Compound & Symmetry & System & Functional & Remark & Result \\
\hline
Nb2V3Al & R-3m & - & HSE06 & - & calculated band gap 0.0 eV \\
YInV$_{2}$O$_{8}$ & I$\bar{4}$m2, #119 & (100) surface, 10.5 Å slab & r2SCAN+D3(BJ)-ATM & - & electron affinity 4.7 eV \\
CmPt$_{2}$ & Fd$\bar{3}$m, #227 & neutral platinum at the Cm position (PtCm), 24-atom supercell & v2-sregTM & - & density of states within about 0.4 eV of the Fermi level 0.562 states/eV per atom; spin polarisation near the Fermi level 2.15 %; net spin moment of the cell 48.82 μB; largest spin moment on one atom 6.654 μB \\
scheelite LaNbO$_{4}$ & - & - & PBEsol & - & lattice constant a 5.370 Å; lattice constant c 11.50 Å \\
Cs$_{5}$H$_{4}$Br & C2/m, #12 & (100) surface, 13.2 Å slab & HSE06 & - & calculated band gap 3.0 eV \\
AuAsTe & C2/m, #12 & - & r²SCAN & - & lattice constant a 11.81 Å; lattice constant b 3.858 Å; lattice constant c 6.962 Å; density 8.623 g/cm³; mean distance to the nearest neighbour 2.555 Å; β of the conventional cell 104.1 ° \\
Ti$_{7}$VSi$_{8}$ & Pmmm, #47 & manganese at the titanium position ($\mathrm{Mn_{Ti}}$) (site 5 of 5), 1 out of 14 & optB86b-vdW & doubtful: it includes the strain energy of another functional's geometry & substitution energy 0.9 eV \\
TiVO$_{3}$ & R3c, #161 & - & GAM & - & largest spin moment on one atom 2.114 μB \\
Sc$_{2}$InAlC & P4/mmm, #123 & zinc at the indium position (ZnIn), 25% Zn doping & PBEsol & - & density of states within about 0.4 eV of the Fermi level 0.359 states/eV per atom \\
Ti$_{4}$VPd$_{3}$ & P4/mmm, #123 & (110) surface, 6.1 Å slab & HSE06 & - & density of states within about 0.2 eV of the Fermi level 0.728 states/eV per atom \\
Mo$_{2}$RuTe$_{4}$ & P$\bar{1}$, #2 & - & r²SCAN & - & energy of formation -0.4 eV per atom \\
ScZrIrAg & F$\bar{4}$3m, #216 & (110) surface, 9.3 Å slab & optB88-vdW & doubtful: it includes the strain energy of another functional's geometry & surface energy 1.4 J/m² \\